| crystal | symmetry | theory | cell volume per atom [Å^3/atom] |
|---|---|---|---|
| KAuS2 | P4/mbm | r2SCAN+rVV10 | 24.0 |
| Zn5SeS4 | I-4m2 | r2SCAN+rVV10 | 20.0 |